Computed values

r2SCAN+D3(BJ) gives HfSSe in P3m1 a highest zone-centre vibration of the computed cell of 307.0 cm⁻¹.
MACE-MPA-0 (machine-learned potential) gives CCr2GeLaSi in P4mm a highest zone-centre vibration of the computed cell of 511.6 cm⁻¹.
r²SCAN gives CN2Zn in C2/m a highest zone-centre vibration of the computed cell of 2072 cm⁻¹.
PET-OMAD-S (machine-learned potential) gives ordered Mo0.25W0.75O3 in Pm a highest zone-centre vibration of the computed cell of 1022 cm⁻¹.
GGA-PBEsol predicts that BaMg2N2 in P-3m1 has a highest zone-centre vibration of the computed cell of 476.3 cm⁻¹.
HSE06 gives Ba3O3Sr in R3m a highest zone-centre vibration of the computed cell of 336.9 cm⁻¹ and an energy of mixing from Ba4O3 and Sr4O3 in the P-43m structure of 6.891 meV/atom.
r²SCAN gives K2YCoO4 in Pm a highest zone-centre vibration of the computed cell of 617.4 cm⁻¹ and a largest spin moment on one atom of 2.897 μB.
MACE-MPA-0 (machine-learned potential) gives LaO2ScSe2 in Aea2 a highest zone-centre vibration of the computed cell of 507.8 cm⁻¹.
GGA-PBEsol gives Bi2Rh in C2/m a highest zone-centre vibration of the computed cell of 132.7 cm⁻¹.
HSE06 gives Cr3Rb3SSe5 in Cm a highest zone-centre vibration of the computed cell of 295.8 cm⁻¹, a largest spin moment on one atom of 3.156 μB and an energy of mixing from RbCrSe2 and RbCrS2 in the R3m structure of 3.423 meV/atom.
GGA-PBEsol gives Cu2AlGaS2Se2 in C2 a highest zone-centre vibration of the computed cell of 411.9 cm⁻¹ and an energy of mixing from CuAlSSe and CuGaSSe in the I212121 structure of 1.143 meV/atom.
PET-MAD-S 1.6 (machine-learned potential) gives ordered PbSe1.5S0.5 in Fmm2 a highest zone-centre vibration of the computed cell of 338.0 cm⁻¹.